DFT results

Task: estimate the r²SCAN+rVV10 result for the ligand transfer F* + AlCl(CH3)2 → Cl* + AlF(CH3)2, which hands Cl to a top Si atom (originally bonded to 3 O and 1 F) on amorphous SiO<sub>2</sub> (4.1 F nm⁻²) (lateral cell area of 1.45 nm²) (remark: one patch of a glass that a learned potential made).
Answer: Bader charge of the reacting Si atom at the transition state 3.32 e, Bader charge of the reacting F atom at the transition state -0.91 e, Bader charge of the reacting Al atom at the transition state 2.42 e and Bader charge of the reacting Cl atom at the transition state -0.79 e